Simulation summary

Formula & Symmetry & System & Method & Result \\
\hline
LuCrB$_4$ & Cmmm & in the unit cell of ScCrB$_4$ & OFR2 & density of states within about 0.4 eV of the Fermi level 0.216 states/eV per atom \\
Sc$_3$Te$_4$ & I$\bar{4}$3d & in the unit cell of Np$_3$Te$_4$ & r²SCAN & density of states within about 0.4 eV of the Fermi level 1.157 states/eV per atom \\
Zr$_4$PtIn$_2$Ga & I4mm & - & GAM & density of states within about 0.4 eV of the Fermi level 0.766 states/eV per atom \\
Hf$_2$MoCo$_6$Al$_3$ & P4/mmm & - & BEEF-vdW & density of states within about 0.4 eV of the Fermi level 0.620 states/eV per atom; spin polarisation near the Fermi level 6.23 %; largest spin moment on one atom 1.228 μB \\